{"compound": "substitutional fluorine impurity (F_O) in low-density (4.75 g cm⁻³) amorphous InGaZnO4", "system": "at an O site originally bonded to Ga at 1.84 Å, Ga at 2.02 Å, In at 2.25 Å, Zn at 2.35 Å", "method": "HSE06 (relaxed in HSE06)", "remark": "a learned potential made the glass; not checked against measurements; one site in one model; includes a lasting rearrangement of the glass", "E_CBM - E(+1/-1) [eV]": -0.41}